We ran an optimally tuned hybrid (PBE-based) on HgBeTe2 in I-42d and found that its tuned fraction of short-range exact exchange is 30.2 % and its second central moment of the Wannier function used in the tuning procedure is 4.20 Å². We ran an optimally tuned hybrid (PBE-based) on Tl2HgSnTe4 in I-42m and found that its tuned fraction of short-range exact exchange is 23.8 % and its second central moment of the Wannier function used in the tuning procedure is 4.14 Å². We ran an optimally tuned hybrid (PBE-based) on Be2Ge2As3P in C2 and found that its tuned fraction of short-range exact exchange is 25.3 % and its second central moment of the Wannier function used in the tuning procedure is 3.08 Å². When Rb2CdSnTe4 in I-42m is calculated with an optimally tuned hybrid (PBE-based), the tuned fraction of short-range exact exchange is 33.7 % and the second central moment of the Wannier function used in the tuning procedure is 3.07 Å².